{"compound": "CsCl-type VRu", "system": "+2% (001) biaxial strain, out-of-plane dimension fixed", "method": "LDA", "⟨dNN⟩ [Å]": 2.590, "d_min(Ru–first shell) [Å]": 2.590, "distance from Ru to its farthest first-shell neighbor [Å]": 2.590}
{"compound": "ordered Sn0.25Ge0.75Se", "space_group": "Pm, no. 6", "method": "GW (G₀W₀@PBE)", "calculated band gap Eg [eV]": 0.83}
{"compound": "gallium(II) telluride (GaTe)", "system": "sheet", "method": "LDA", "VBM depth below vacuum [eV]": 5.47}
{"compound": "MoSeTe", "space_group": "R3m, no. 160", "method": "B3LYP", "calculated band gap Eg [eV]": 1.47}
{"compound": "vanadium dichloride (VCl2)", "space_group": "C2/m, no. 12", "system": "-2% (001) biaxial strain", "method": "PBE+D3(BJ)", "remark": "doubtful", "effective mass of electrons [m_0]": 1.55}
{"compound": "In2GaAl3N6", "space_group": "Cm, no. 8", "method": "PET-OMat-S (machine-learned potential)", "average volume per atom [A^3/atom]": 12.5}
{"compound": "ordered Cs0.8K0.2F", "space_group": "C2/m, no. 12", "method": "PBEsol", "remark": "without LO-TO splitting", "top zone-centre optical mode [cm^-1]": 238}
{"compound": "PbGeSi4N8", "space_group": "I-4", "method": "PBEsol", "orientationally averaged effective hole mass (harmonic average) [m_0]": 1.414}
{"compound": "PtAgCu2", "space_group": "C2/m, no. 12", "system": "at the lattice parameters of PtNiCu2", "method": "RPBE", "calculated band gap Eg [eV]": 0.00}
{"compound": "Ni3Ag", "space_group": "Cmmm", "method": "EAM (force field)", "average volume per atom [A^3/atom]": 12.9}
{"compound": "ordered InTe0.5Se0.5", "system": "sheet, -2% in-plane uniaxial strain perpendicular to the shortest lattice vector", "method": "LDA", "remark": "doubtful", "VBM depth below vacuum [eV]": 5.26}
{"compound": "In5AlN6", "space_group": "Cm, no. 8", "system": "+1.5% uniaxial deformation along [100]", "method": "GFN1-xTB (tight binding)", "total energy per atom referenced to zero strain [meV atom⁻¹]": 0.980, "uniaxial stress (tension positive) [GPa]": 1.276}